hydroxylated (-111) face of monoclinic-phase HfO2 bearing 2.3 terminal and 2.3 bridging OH groups per square nanometer, F atom (bonded to Xe) of intact adsorbed XeF2, coverage 0.76 per nm² by r²SCAN on r²SCAN+rVV10 geometries (remark: at best metastable, as a reacted form is lower; less sure, as electrons probably drifted into a level that the hole pulls down) => Bader charge on core-ionised F, counting the hole's positive charge 0.03 e, Bader electron gain ΔN of the adsorbate in response to core ionization (overestimates the transferred charge) 0.47
amorphous In-Ga-Zn oxide (In:Ga:Zn = 1:2:1), Ga atom (bonded to 6 O; to 5 O without the defect; 3.37 Å from the defect) at interstitial H (charge -1; as H on metal; nearest metals Zn at 1.7 Å, Ga at 1.9 Å, Ga at 2.5 Å, Ga at 2.8 Å and Zn at 3.1 Å) by HSE06 on r²SCAN geometries (remark: such values missed their lab check; a learned potential made the glass; usually not the lowest form at this charge; includes a lasting rearrangement of the glass) => gallium-71 quadrupolar coupling C_Q -8.1 MHz
asymmetric 50.1° grain boundary (2 -3 0)/(-2 8 -7) (Σ39) in fcc Cu by r2SCAN meta-GGA (remark: a lower structure may exist) => ΔV/A 0.22 Å, minimum Cu-Cu distance 2.32 Å
gaseous Ta(OH)2, name: dihydroxotantalum by ωB97M-V//ωB97X-D3(BJ) (remark: not checked against measurements; spin-contaminated) => vertical detachment energy of the anion 0.54 eV